Calculated properties

elementary step MoOF4* → MoOF3* + F* on C2H5-covered Mo(110) with 3.6 preadsorbed C2H5 per nm², surface cell area 1.12 nm² by harmonic transition-state theory on rev-vdW-DF2 (remark: this method missed its lab check on clean surfaces' barriers; the layer rearranges into a higher form than its reference, and a lower one may exist; it may split as it lands; the barrier may be too high, as the path starts above the reactants' lowest state; may be too fast, as any rise to the separated fragments isn't counted) -> log10 of the forward rate constant in s⁻¹ (200 °C) 7.3, log10 of the forward rate constant in s⁻¹ (300 °C) 8.4, log10 of the forward rate constant in s⁻¹ (400 °C) 9.2